First-principles data

According to r2SCAN, ordered Si0.5Ge0.5O2 [C2221] (remark: doubtful: it includes the strain energy of another functional's geometry) has an alloy formation enthalpy from the P41212 parent compounds SiO2 and GeO2 of 13.24 meV atom⁻¹.
According to PBE, ordered Si0.75Ge0.25O2 [C2] has an alloy formation enthalpy from the P41212 parent compounds SiO2 and GeO2 of 7.305 meV atom⁻¹.